{"formula": "gaseous ScCl3(NMe3)⁺", "case": "doublet, in loosely held pieces, cation of: trichloro(trimethylamine)scandium", "xc": "ωB97X-D3(BJ)", "zero-point vibrational energy [eV]": 3.389}
{"formula": "gaseous WO2(NEt2)2", "case": "name: bis(diethylamido)dioxotungsten", "xc": "ωB97X-D3(BJ)", "zero-point vibrational energy [eV]": 7.802}
{"formula": "gaseous W(CO)5(SMe2)", "case": "name: pentacarbonyl(dimethyl sulfide)tungsten", "xc": "ωB97X-D3(BJ)", "zero-point vibrational energy [eV]": 3.273}
{"formula": "gaseous Sb(SMe)3⁺", "case": "doublet, cation of: tris(methanethiolato)antimony", "xc": "ωB97X-D3(BJ)", "zero-point vibrational energy [eV]": 3.223}
{"formula": "gaseous YCl2(NMe2)⁺", "case": "doublet, cation of: dichloro(dimethylamido)yttrium", "xc": "ωB97X-D3(BJ)", "zero-point vibrational energy [eV]": 2.242}
{"formula": "gaseous YCl3(NMe3)", "case": "name: trichloro(trimethylamine)yttrium", "xc": "ωB97X-D3(BJ)", "zero-point vibrational energy [eV]": 3.453}
{"formula": "gaseous SbH(iPr)2⁺", "case": "doublet, cation of: hydridodiisopropylantimony", "xc": "ωB97X-D3(BJ)", "zero-point vibrational energy [eV]": 5.306}
{"formula": "gaseous LaCl2(NHtBu)", "case": "name: (tert-butylamido)dichlorolanthanum", "xc": "ωB97X-D3(BJ)", "zero-point vibrational energy [eV]": 3.798}
{"formula": "gaseous MgCp(NHtBu)", "case": "name: (tert-butylamido)(cyclopentadienyl)magnesium", "xc": "ωB97X-D3(BJ)", "zero-point vibrational energy [eV]": 6.055}
{"formula": "gaseous SbMe2(tBu)", "case": "name: (tert-butyl)dimethylantimony", "xc": "ωB97X-D3(BJ)", "zero-point vibrational energy [eV]": 5.307}